DFT results

ZrTiSi2 (Pmc2_1, #26)
functional: PBE
average DOS within approximately ±0.2 eV of the Fermi level: 0.312 states/eV per atom

NiSi2 (P-3m1), (0001) surface, 5.3 Å film
functional: revPBE
remark: doubtful
average DOS within approximately ±0.2 eV of the Fermi level: 0.891 states/eV per atom